Calculated properties

A surface Pt atom (bonded to H and 9 Pt; level with the adsorbate-free surface's top heavy atom; one of 4 alike) beside the adsorbed product of the step H2 → H* + H* (H2 dissociates at a bond to H) on bare Pt(111) surface (at a coverage of 0.94/nm²) was studied in r²SCAN on r²SCAN+rVV10 geometries (remark: the program warned about the relaxation's electronic state; the product may have lower forms), where its ground-state QTAIM charge of Pt equals -0.03 e and its Q_Bader of Pt (final state, incl. core-hole charge) equals 0.03 e.